DFT results

PBEsol gives Ir5Rh4 in No. 139 an average volume per atom of 14 Å³ per atom.

PBEsol predicts that anti-K2NiF4-type Sr4Sb2O has an average volume per atom of 30 Å³ per atom.

PBEsol gives In2B2PAs3 in No. 8 an average volume per atom of 19 Å³ per atom.

PBEsol predicts that Ag8InGaSn2Sb4 in No. 42 has an average volume per atom of 21 Å³ per atom.